Crystal; Symmetry; Case; Functional; Remark; Result
Au4CuGa(010) surface; Cmmm, no. 65; 5.4 Å thin film; GGA-PBEsol; -; DOS near E_F (about ±0.2 eV) 0.353 states/eV per atom
VRu; -; (110) film, about 13 Å thick, with Pt for the outermost Ru; HSE06 hybrid DFT; -; DOS near E_F (about ±0.2 eV) 0.626 states/eV per atom
NaCl-type CeSb(001) surface; -; 9.4 Å thin film; HSE06 hybrid DFT; -; "DOS near E_F (about ±0.2 eV) 0.061 states/eV per atom; spin polarisation near the Fermi level 27.65 %; largest local spin magnetic moment μ_spin 0.994 Bohr magnetons"
HfCrP(001) surface; Pnma, no. 62; 11.2 Å thin film; GGA-PBEsol; -; "DOS near E_F (about ±0.2 eV) 0.751 states/eV per atom; spin polarisation near the Fermi level 24.47 %; largest local spin magnetic moment μ_spin 0.647 Bohr magnetons"
AuZn2Ga; -; (110) slab, roughly 7 Å in thickness, outermost Au sites occupied by Ag; HSE06 hybrid DFT; -; DOS near E_F (about ±0.2 eV) 0.233 states/eV per atom
Rh5Cu(010) surface; C2/m, no. 12; 7.5 Å thin film; WC; -; DOS near E_F (about ±0.2 eV) 1.793 states/eV per atom
Ta4Pd(010) surface; Fmmm, no. 69; 9.0 Å thin film; HSE06 hybrid DFT; -; DOS near E_F (about ±0.2 eV) 0.779 states/eV per atom
Pd3Ni; I4/mmm; (100) surface, 7.6 Å film; DFT-LDA; -; "DOS near E_F (about ±0.2 eV) 1.828 states/eV per atom; spin polarisation near the Fermi level -41.51 %; largest local spin magnetic moment μ_spin 0.870 Bohr magnetons"
SrInN(100) surface; P4/nmm, no. 129; 5.8 Å thin film; GGA-PBEsol; doubtful; DOS near E_F (about ±0.2 eV) 0.223 states/eV per atom
SrNiCu2(11-20) surface; R3m, no. 160; 10.3 Å thin film; GGA-PBEsol; -; DOS near E_F (about ±0.2 eV) 0.525 states/eV per atom
CuAu2Te4(001) surface; C2/m, no. 12; 12.1 Å thin film; r2SCAN meta-GGA; -; DOS near E_F (about ±0.2 eV) 0.484 states/eV per atom
BaAg2InSe4; I-42m; -; r2SCAN-L; -; DOS near E_F (about ±0.2 eV) 0.342 states/eV per atom
WAs2; Cmc21, no. 36; -; GGA-PBEsol; -; DOS near E_F (about ±0.2 eV) 0.211 states/eV per atom
Zr3TaSi2(110) surface; Fmm2, no. 42; 4.5 Å thin film; HSE06 hybrid DFT; -; DOS near E_F (about ±0.2 eV) 0.698 states/eV per atom
Tc2P3; C2/m; (100) surface, 20.4 Å film; vdW-DF2; -; DOS near E_F (about ±0.2 eV) 0.395 states/eV per atom
Y6GaSn2(10-10) surface; P-62m, no. 189; 14.2 Å thin film; BEEF-vdW; -; DOS near E_F (about ±0.2 eV) 1.507 states/eV per atom